Compound	Symmetry	Functional	Result
Ag2Sn	C2/m	DFT (r2SCAN)	ρλ product along the least favorable axis 14.2 ×10⁻¹⁶ Ω m²
Ba<sub>2</sub>Zn<sub>3</sub>F<sub>10</sub>	C2/m	r²SCAN with spin–orbit coupling	magnitude of the valence-band spin splitting 0.00 meV; spin-splitting coefficient α<sub>VB</sub> 0.00 eV Å; spin splitting of the conduction band 0.00 meV; spin-splitting parameter α of the conduction band 0.00 eV Å